DFT results

Formula & Case & Theory & Remark & Lowest-energy charge state over the entire Si0.75Ge0.25 bandgap [e] \\
\hline
O vacancy near the interface of SiO2 on Si-strained Si0.75Ge0.25(110) & a-SiO2 side, 4.3 Å from interface 1, site with 2 Si nearest neighbors & HISS & one site in one model; shallow levels aren't counted & 0.00 \\